r²SCAN+U predicts that the (010) orthorhombic Nb2VO4 surface (Pnnm) has an E_surf of 1.44 J m-2. DFT-r2SCAN gives the (10-12) hexagonal Sc2BeBSe surface (P-6m2) an E_surf of 1.35 J m-2. DFT-r2SCAN gives the (112) tetragonal FeNi2 surface (P4/mmm) an E_surf of 2.48 J m-2. DFT-r2SCAN predicts that the (10-14) rhombohedral Ti3ON surface (R-3) has an E_surf of 2.10 J m-2. DFT-r2SCAN gives the (111) tetragonal Mo10Re3Al surface (P4/mmm) an E_surf of 3.02 J m-2. r²SCAN+rVV10 predicts that the (10-11) surface of BaAgP (P63/mmc) has an E_surf of 0.88 J m-2. DFT-r2SCAN gives the (111) A15 W3Si surface an E_surf of 3.01 J m-2. DFT-r2SCAN gives the (411) orthorhombic La2SiP2O2 surface (Ibam) an E_surf of 0.71 J m-2. DFT-r2SCAN gives the (001) surface of Ca2Pb2ZrTi3O12 (P1) (remark: may be polar) an E_surf of 1.24 J m-2. r²SCAN+rVV10 predicts that the (051) facet of orthorhombic cesium lead trifluoride (CsPbF3) (Ima2) has an E_surf of 0.23 J m-2. r²SCAN+rVV10 gives the (0001) trigonal La4Te3I2 surface (P-3m1) an E_surf of 0.11 J m-2. DFT-r2SCAN gives the (311) cubic Ta8CN7 surface (Fm-3m) (remark: perhaps lowered by a distortion) an E_surf of 1.51 J m-2.